Calculations on the (11-20) surface of Ga7Te10 in R32 (ending in 2 Te over 2 Ga and Te, from the bulk band edges) with HSE06 hybrid DFT yield an electron affinity of 4.04 eV. With r2SCAN+rVV10, we obtain for the (010) surface of Cs2HgI4 in P21/m (ending in I over Cs2HgI2, from the bulk band edges) an electron affinity of 3.78 eV. With r2SCAN meta-GGA, we obtain for the (110) surface plane of tetrarooseveltite (BiAsO4) (terminated by 2 O, with BiAs beneath, from the bulk band edges) an electron affinity of 3.91 eV. Calculations on the (11-1) surface plane of As4Se2S3 in C2/c (Se-terminated, with As beneath, from the bulk band edges) with r2SCAN+rVV10 yield an electron affinity of 4.42 eV. Calculations on the (010) surface plane of ordered K0.75Li0.25Si in Pnma (terminated by half a plane of Li, with K beneath, from the bulk band edges) with HSE06 hybrid DFT yield an electron affinity of 0.95 eV. Calculations on the (100) surface plane of SnB4S7 in Pmn21 (SnS-terminated, with BS2 beneath, from the bulk band edges) with HSE06 hybrid DFT yield an electron affinity of 2.56 eV. With r2SCAN+U, we obtain for the (111) surface plane of iron oxide (FeO) in C2/m (FeO-terminated, with FeO beneath, from the bulk band edges) an electron affinity of 2.50 eV. Calculations on the (01-12) surface plane of calcium nickel oxide (CaNi4O8) in R-3m (terminated by 2 O, with CaNi2 beneath, from the bulk band edges) with HSE06 hybrid DFT yield an electron affinity of 4.21 eV. Calculations on the (10-10) surface plane of Mg2SiO4 in P-3m1 (O-terminated, with 2 Mg beneath, from the bulk band edges) with HSE06 hybrid DFT yield an electron affinity of 0.15 eV. Calculations on the (100) surface of Ba2TiSi2O8 in P4bm (ending in O over Ba, from the bulk band edges) with HSE06 hybrid DFT yield an electron affinity of 1.50 eV. With HSE06 hybrid DFT, we obtain for the (110) surface of Nd3TaO7 in C2221 (ending in O over 2 O, from the bulk band edges) (remark: 4f levels left out) an electron affinity of 1.68 eV. Calculations on the (001) surface plane of LaCO in C2/m (O-terminated, with La beneath, from the bulk band edges) with HSE06 hybrid DFT yield an electron affinity of 1.63 eV. Calculations on the (11-1) surface plane of M'-type TaLuO4 (O-terminated, with O, O and TaO beneath, from the bulk band edges) with r2SCAN meta-GGA yield an electron affinity of 3.08 eV. With HSE06 hybrid DFT, we obtain for the (101) surface plane of Ca4As2S in I-42d (terminated by half a plane of As, with CaS beneath, from the bulk band edges) an electron affinity of 1.87 eV. Calculations on the (10-1) surface plane of NaH4PO8S in P21 (NaHO-terminated, with O beneath, from the bulk band edges) with r2SCAN+rVV10 yield an electron affinity of 1.27 eV. With HSE06 hybrid DFT, we obtain for the (101) surface plane of RbF·H2O in Pnma (F-terminated, with RbH2 beneath, from the bulk band edges) an electron affinity of 0.83 eV. With HSE06 hybrid DFT, we obtain for the (21-30) surface plane of hexagonal perovskite NiRbCl3 (Cl-terminated, with Cl, Rb and Cl beneath, from the bulk band edges) an electron affinity of 3.20 eV. With HSE06 hybrid DFT, we obtain for the (211) surface plane of bismuth copper oxide (BiCu2O4) in I41/a (Cu-terminated, with O beneath, from the bulk band edges) an electron affinity of 4.50 eV. Calculations on the (010) surface plane of SnB5O7F3 in Cmc21 (terminated by 2 F, with F beneath, from the bulk band edges) with r2SCAN meta-GGA yield an electron affinity of 2.56 eV. Calculations on the (20-1) surface of Dy4B4O11F2 in C2/c (ending in BO (out of BOF) over F (out of BOF), O, O, O, B, DyO, Dy2O, DyO, B, O, O, O, BOF, BOF and O, from the bulk band edges) with r2SCAN meta-GGA (remark: 4f levels left out) yield an electron affinity of 0.96 eV. With r2SCAN meta-GGA, we obtain for the (11-1) surface plane of ZnCu2SiTeS3 in Cm (terminated by half a plane of Zn, with S beneath, from the bulk band edges) an electron affinity of 3.99 eV. Calculations on the (110) surface plane of MgSi16O32 in P2/m (terminated by Si (out of Si2O3), with SiO3 (out of Si2O3) and O beneath, from the bulk band edges) with HSE06 hybrid DFT yield an electron affinity of 1.93 eV. Calculations on the (210) surface of In3GaSb4 in P-43m (ending in Sb over InGa, from the bulk band edges) with r2SCAN+rVV10 yield an electron affinity of 4.45 eV. Calculations on the (102) surface plane of ScSbTe3 in Pnma (Te-terminated, with Sc beneath, from the bulk band edges) with r2SCAN+rVV10 yield an electron affinity of 4.22 eV. Calculations on the (0001) surface plane of ordered W0.25Mo0.75S2 in P-6m2 (S-terminated, with Mo, S, S and W beneath, from the bulk band edges) with r2SCAN+rVV10 yield an electron affinity of 4.43 eV. With HSE06 hybrid DFT, we obtain for the (100) surface plane of cobalt arsenide (CoAs2) in P21/c (As-terminated, with Co beneath, from the bulk band edges) an electron affinity of 4.74 eV. Calculations on the (110) surface of Ag5SiO4 in Pnnm (ending in 2 O (out of Ag2O2) over 2 Ag (out of Ag2O2) and Si, from the bulk band edges) with HSE06 hybrid DFT yield an electron affinity of 5.14 eV. With r2SCAN meta-GGA, we obtain for the (101) surface plane of ordered Mg0.5Cd0.5GeP2 in I-4 (terminated by half a plane of P, with Cd beneath, from the bulk band edges) an electron affinity of 3.30 eV. Calculations on the (31-2) surface plane of strontium ruthenium oxide (SrRuO3) in C2/m (SrRuO3-terminated, with SrRuO3 beneath, from the bulk band edges) with HSE06 hybrid DFT yield an electron affinity of 2.78 eV. Calculations on the (110) surface plane of gadolinium vanadium oxide (GdVO4) in I41/a (terminated by half a plane of O, with half a plane of O and GdV beneath, from the bulk band edges) with r2SCAN meta-GGA yield an electron affinity of 4.38 eV. With r2SCAN+rVV10, we obtain for the (111) surface of Cu2CdSiTe2Se2 in Fmm2 (ending in half a plane of Cd over Se, from the bulk band edges) an electron affinity of 4.53 eV. With HSE06 hybrid DFT, we obtain for the (20-1) surface plane of ordered AgInTe1.5S0.5 in C2 (Ag-terminated, with S beneath, from the bulk band edges) an electron affinity of 4.63 eV.